Q: What does r2SCAN+rVV10 give for the reaction Mo(PhEt)* + H2 → Mo(H2)* + PhEt on amorphous WO3 with 4.1 OH per nm² (a model of tungsten's native oxide), carrying the product of Mo(PhEt)2 → Mo(PhEt)* + PhEt (1.46 nm² cell) (remark: not checked against measurements; one patch of a glass that a learned potential made; the precursor's own reaction is doubtful)?
A: The ΔE_rxn (separated reactants → separated products) is 1.40 eV and the reaction energy from the separated reactants to the separated products, with the surface annealed is 1.15 eV.

Task: estimate the r2SCAN+rVV10 result for the reaction [C2H5O]* + MoF6 → F* + [C2H5O]MoF5 at a full inhibitor layer of ethanol (bound by EtOH → C2H5O* + ½ H2; 6.7 per nm²) on bare W(110) (1.48 nm² cell) (remark: not checked against measurements).
Answer: reaction energy with the products still adsorbed, referenced to the separated reactants -1.84 eV and ΔE_rxn (separated reactants → separated products) -0.27 eV

Task: estimate the transition-state theory on rev-vdW-DF2//r2SCAN+rVV10 result for the reaction CCTBA → C12H9Co2O6* + H* (by C-H scission; CCTBA = dicobalt hexacarbonyl tert-butylacetylene) at a full inhibitor layer of aniline (bound by aniline → C6H6N* + ½ H2; 1.9 per nm²), less one molecule per cell, on clean (0001) surface of ruthenium (1.57 nm² cell, gas at 10 Pa) (remark: not checked against measurements; with estimated vibrations).
Answer: kB T² d ln k/dT for the reaction from the adsorbed state at 250 °C 0.14 eV, decadic logarithm of the rate coefficient in s⁻¹ for reaction out of the adsorbed state at 250 °C 11.7, log10(k_−1/s⁻¹) for the reverse step at 250 °C 6.5 and log10 of the probability of reaction per gas-surface collision at 250 °C 0.0

Task: estimate the r2SCAN+rVV10 result for the reaction O-H* + Hf(MeCp)2Me(OMe) → O-Hf(MeCp)2Me* + MeOH (Hf(MeCp)2Me(OMe) = methoxo(methyl)bis(methylcyclopentadienyl)hafnium) on amorphous InGaZnO4 with 6.9 OH per 100 Å² of surface (1.16 nm² cell) (remark: one patch of a glass that a learned potential made; the slab has a lower form).
Answer: Bader partial charge on the reacting H atom in the transition-state structure 0.63 e and Bader partial charge on the reacting Hf atom in the transition-state structure 2.28 e

Task: estimate the transition-state theory on r2SCAN+rVV10 result for tetrakis(dimethylamido)hafnium adsorbed on bare tetragonal W2N(001), β-Mo2N-type (1.46 nm² cell, gas at 10 Pa) (remark: not checked against measurements; the slab has a lower form).
Answer: base-10 logarithm of the equilibrium fractional coverage of the intact adsorbate at 250 °C, without reactions 0.0

Q: What does HSE06-D3(BJ)//r2SCAN+rVV10 give for the reaction MoCl5 → MoCl4* + Cl* at a full inhibitor layer of acetylacetone (enol) (bound by Hacac + OH* → C5H7O2* + H2O; 3.3 per nm²) on amorphous HfO2 with 6.7 OH per 100 Å² of surface (1.19 nm² cell) (remark: not checked against measurements; in the adsorbed product the ligand only bridges to the surface; one patch of a glass that a learned potential made)?
A: The reaction energy with the products still adsorbed, referenced to the separated reactants is 0.16 eV.

Q: What does rev-vdW-DF2//r2SCAN+rVV10 give for the reaction Ru(tmm)(CO)3 → Ru(tmm)(CO)2* + CO* (Ru(tmm)(CO)3 = tricarbonyl(trimethylenemethane)ruthenium) at a full inhibitor layer of methanesulfonic acid (bound by MeSO3H → CH3SO3* + ½ H2; 5.6 per nm²) on bare TiN(100) (1.78 nm² cell) (remark: not checked against measurements; a surface atom is drawn up, over an unknown barrier; from a constrained structure, not a true saddle; its electronic state is in doubt)?
A: The transition-state level, with the zero of energy at the separated reactants is 5.87 eV, the energy barrier with respect to the adsorbed state is 6.21 eV and the increase in TS energy caused by the inhibitor, relative to the uninhibited surface, each at its best site is 6.17 eV.

Q: What does transition-state theory on rev-vdW-DF2//r2SCAN+rVV10 give for the reaction AlCl3 → AlCl* + Cl* + Cl* (in which further bonds part too) on clean (110) surface of molybdenum (1.12 nm² cell, gas at 10 Pa) (remark: this method missed its lab check on sticking probabilities; the saddle may be that of another motion; with estimated vibrations)?
A: The decadic logarithm of the rate coefficient in s⁻¹ for reaction out of the adsorbed state at 250 °C is 9.6.

Q: What does optB88-vdW//r2SCAN+rVV10 give for tetrakis(ethylmethylamido)hafnium adsorbed on chlorine-functionalized SiO2(101) in the α-cristobalite phase with 4.9 Cl per nm² (1.63 nm² cell) (remark: not checked against measurements)?
A: The energy of molecular adsorption, with negative values meaning bound is -0.98 eV.

Task: estimate the transition-state theory on HSE06-D3(BJ)//r2SCAN+rVV10 result for the reaction O-[C5H10F3Si]* + MoCl5 → O-MoCl4* + [C5H10F3Si]Cl at a full inhibitor layer of (dimethylamino)dimethyl(3,3,3-trifluoropropyl)silane (bound by SiMe2(C2H4CF3)(NMe2) + H* → SiC5H10F3* + C2H7N; 1.8 per nm²) on amorphous Al2O3 with 7.2 OH per 100 Å² of surface (1.11 nm² cell, gas at 10 Pa) (remark: not checked against measurements; a higher saddle may lie on the way; an unconfirmed saddle; one patch of a glass that a learned potential made; other bonds change too; the slab has a lower form; with estimated vibrations).
Answer: decadic logarithm of the rate coefficient in s⁻¹ for reaction out of the adsorbed state at 400 °C 3.6

Q: What does transition-state theory on HSE06-D3(BJ)//r2SCAN+rVV10 give for MoCl5 adsorbed on H-passivated Ge(100)-2×1 with each dimer atom bonded to one H (1.28 nm² cell) (remark: not checked against measurements; an electron probably moves on adsorption; its electronic state is in doubt)?
A: The Arrhenius activation energy for molecular desorption (250 °C) is 0.97 eV, the log10 of the rate coefficient for molecular desorption in s⁻¹ at 150 °C is 5.4, the log10 of the rate coefficient for molecular desorption in s⁻¹ at 250 °C is 7.6, the log10 of the rate coefficient for molecular desorption in s⁻¹ at 350 °C is 9.1 and the log10 of the rate coefficient for molecular desorption in s⁻¹ at 450 °C is 10.1.

Task: estimate the transition-state theory on rev-vdW-DF2//r2SCAN+rVV10 result for the reaction [C4H9O3P]H* + MoO2Cl2 → [C4H9O3P]MoOCl2(OH)* at a full inhibitor layer of butylphosphonic acid (bound by BuPO3H2 → PC4H10O3* + ½ H2; 5.4 per nm²), less one molecule per cell, on clean (0001) surface of cobalt (1.47 nm² cell, gas at 10 Pa) (remark: not checked against measurements; from a constrained structure, not a true saddle; the top may be a constrained point on the way into the layer; with estimated vibrations).
Answer: kB T² d ln k/dT for the reaction from the adsorbed state at 400 °C 0.98 eV, decadic logarithm of the rate coefficient in s⁻¹ for reaction out of the adsorbed state at 400 °C 4.9, log10(k_−1/s⁻¹) for the reverse step at 400 °C 3.8 and log₁₀ of the forward reaction rate per surface site (s⁻¹) at 400 °C, back reaction ignored -3.5

Task: estimate the r2SCAN+rVV10 result for H2 adsorbed on a full inhibitor layer of butylphosphonic acid (bound by BuPO3H2 → PC4H10O3* + H*; 3.8 per nm²) on bare C54-TiSi2(001) (1.57 nm² cell) (remark: the slab has a lower form).
Answer: d(H_ads–O_surf), shortest 2.49 Å and net Bader charge of the adsorbed molecule -0.01 e

Q: What does optB88-vdW//r2SCAN+rVV10 give for the reaction C4H9S* → C4H8 + SH* at a full inhibitor layer of butanethiol (bound by BuSH → C4H9S* + ½ H2; 5.9 per nm²) on bare Cu(100) (1.01 nm² cell) (remark: r2SCAN+rVV10 missed its lab check on layers' densities and losses)?
A: The activation energy Ea is 1.58 eV, the reaction energy excluding product desorption is 1.04 eV, the energy change of reaction, with the gaseous product released from the surface is 1.19 eV and the E_des of the gaseous product is 0.15 eV.

Task: estimate the transition-state theory on optB88-vdW//r2SCAN+rVV10 result for the reaction hexyne → C6H10* (in which the surface's O-H bond parts; hexyne = 3-hexyne) on disordered RuO2 layer on Ru(0001), with 3.8 OH per nm² (a model of ruthenium's native oxide) (1.57 nm² cell, gas at 10 Pa) (remark: r2SCAN+rVV10 missed its lab check on sticking probabilities; its electronic state is in doubt; one patch of a glass that a learned potential made; the saddle covers only part of the step).
Answer: base-10 logarithm of the per-site net rate in s⁻¹ at 150 °C, assuming no competing reactions 3.0, base-10 logarithm of the per-site net rate in s⁻¹ at 250 °C, assuming no competing reactions 2.3, base-10 logarithm of the per-site net rate in s⁻¹ at 350 °C, assuming no competing reactions 1.8 and base-10 logarithm of the per-site net rate in s⁻¹ at 450 °C, assuming no competing reactions 1.4

Q: What does rev-vdW-DF2//r2SCAN+rVV10 give for the reaction O-H* + Zr(NMe2)4 → O-Zr(NMe2)3* + HNMe2 (Zr(NMe2)4 = tetrakis(dimethylamido)zirconium) at a full inhibitor layer of butanethiol (bound by BuSH + OH* → C4H9S* + H2O; 3.0 per nm²) on hydroxylated monoclinic ZrO2(-111), with 4.5 bridging OH per nm² (1.33 nm² cell) (remark: not checked against measurements; other bonds change too)?
A: The reaction energy with the products still adsorbed, referenced to the separated reactants is -0.59 eV and the ΔE_rxn (separated reactants → separated products) is -1.12 eV.

Q: What does transition-state theory on r2SCAN+rVV10 give for the reaction Ru(dmbd)(CO)3 → Ru(dmbd)(CO)2* + CO (Ru(dmbd)(CO)3 = tricarbonyl(2,3-dimethylbutadiene)ruthenium) on β-Si3N4(0001) functionalized with Si-H (6.0 nm⁻²) and NH (6.0 nm⁻²) (1.50 nm² cell, gas at 10 Pa) (remark: this method missed its lab check on sticking probabilities)?
A: The kB T² d ln k/dT for the reaction from the adsorbed state at 250 °C is 2.33 eV, the log₁₀ of the Arrhenius prefactor for the surface reaction starting from the adsorbed state, in s⁻¹, at 250 °C is 14.3, the decadic logarithm of the rate coefficient in s⁻¹ for reaction out of the adsorbed state at 250 °C is -8.1, the log10(k_−1/s⁻¹) for the reverse step at 250 °C is 8.6 and the log10 of the probability of reaction per gas-surface collision at 250 °C is -21.2.

Task: estimate the rev-vdW-DF2//r2SCAN+rVV10 result for the reaction Ge-H* + MoOCl4 → Ge-(MoOCl4·H)* on Si0.5Ge0.5(100) with Si–Ge dimers each carrying OH on the Si and H on the Ge, the OH alternating sides along the row (1.22 nm² cell) (remark: r2SCAN+rVV10 missed its lab check on barriers; one random arrangement of the alloy).
Answer: transition-state level, with the zero of energy at the separated reactants -0.43 eV

Task: estimate the transition-state theory on HSE06-D3(BJ)//r2SCAN+rVV10 result for the reaction O-H* + Hf(MeCp)2Me(OMe) → O-Hf(MeCp)2(OMe)* + CH4 (Hf(MeCp)2Me(OMe) = methoxo(methyl)bis(methylcyclopentadienyl)hafnium) on 4H-SiC(0001) with 1 ML of OH (one atop each surface Si) (0.98 nm² cell, gas at 10 Pa) (remark: r2SCAN+rVV10 missed its lab check on sticking probabilities; on the hexagonally stacked one of this polytype's two terraces; the saddle may be that of another motion).
Answer: kB T² d ln k/dT for the reaction from the adsorbed state at 250 °C 1.28 eV, decadic logarithm of the rate coefficient in s⁻¹ for reaction out of the adsorbed state at 250 °C -2.0, log10(k_−1/s⁻¹) for the reverse step at 250 °C -5.1 and log10 of the probability of reaction per gas-surface collision at 250 °C -13.3

Task: estimate the transition-state theory on rev-vdW-DF2//r2SCAN+rVV10 result for the reaction O-H* + Ru(tmm)(CO)3 → O-Ru(CO)3(tmm·H)* (Ru(tmm)(CO)3 = tricarbonyl(trimethylenemethane)ruthenium) at a full inhibitor layer of 3-hexyne (bound by hexyne + H* → C6H11*; 2.8 per nm²), less one molecule per cell, on (0001) surface of wurtzite CoO bearing 5.7 bridging OH groups per square nanometre, representing cobalt native oxide (1.40 nm² cell, gas at 10 Pa) (remark: not checked against measurements; the product can fall back, so it assumes a further step that takes 1 s; this method nearly closes the oxide's gap; with estimated vibrations).
Answer: base-10 logarithm of the per-site net rate in s⁻¹ at 150 °C, assuming no competing reactions -18.1, base-10 logarithm of the per-site net rate in s⁻¹ at 250 °C, assuming no competing reactions -17.2 and base-10 logarithm of the per-site net rate in s⁻¹ at 350 °C, assuming no competing reactions -16.7

Task: estimate the transition-state theory on rev-vdW-DF2//r2SCAN+rVV10 result for the reaction Ru(acac)2* + H2 → RuH(acac)* + Hacac on amorphous Ta2O5 with 4.7 OH per nm², carrying the product of O-H* + Ru(acac)3 → O-Ru(acac)2* + Hacac (1.27 nm² cell, gas at 10 Pa) (remark: not checked against measurements; a higher saddle may lie on the way; a structure isn't fully relaxed; an unconfirmed saddle; from a constrained structure, not a true saddle; one patch of a glass that a learned potential made; the slab has a lower form).
Answer: log10 of the probability of reaction per gas-surface collision at 250 °C -10.8

Q: What does transition-state theory on HSE06-D3(BJ)//r2SCAN+rVV10 give for the reaction Hf(NEtMe)4 → Hf(NEtMe)3* + NEtMe* (opening one of the surface's Si-Si bonds; Hf(NEtMe)4 = tetrakis(ethylmethylamido)hafnium) on Cl-passivated Si(100)-2×1 with each dimer atom bonded to one Cl (1.18 nm² cell, gas at 10 Pa) (remark: r2SCAN+rVV10 missed its lab check on sticking probabilities; a higher saddle may lie on the way; a lower path may exist; an electron probably moves on adsorption; crowded by its periodic images; the product can fall back, so it assumes a further step that takes 1 s; with estimated vibrations)?
A: The base-10 logarithm of the per-site net rate in s⁻¹ at 150 °C, assuming no competing reactions is -36.6, the base-10 logarithm of the per-site net rate in s⁻¹ at 250 °C, assuming no competing reactions is -33.4, the base-10 logarithm of the per-site net rate in s⁻¹ at 350 °C, assuming no competing reactions is -31.2 and the base-10 logarithm of the per-site net rate in s⁻¹ at 450 °C, assuming no competing reactions is -29.6.

Task: estimate the optB88-vdW//r2SCAN+rVV10 result for the reaction HfCl4 → HfCl3* + Cl* at a full inhibitor layer of pyridine (bound by pyridine → C5H4N* + ½ H2; 5.2 per nm²) on uncovered cubic TaN(100) in a distorted form (1.54 nm² cell) (remark: not checked against measurements; from a constrained structure, not a true saddle; the ideal slab's distortion is peculiar to this cell; the reference layer relaxed to a lower form; the top may be a constrained point on the way into the layer).
Answer: transition-state level, with the zero of energy at the separated reactants 1.97 eV

Task: estimate the optB88-vdW//r2SCAN+rVV10 result for H2 adsorbed on Cu2O(100) with 5.6 bridging OH per nm² (a model of copper's native oxide), carrying the product of MoCp2H2 → MoH(C5H5)2* + H* (1.43 nm² cell) (remark: not checked against measurements).
Answer: energy of molecular adsorption, with negative values meaning bound -0.11 eV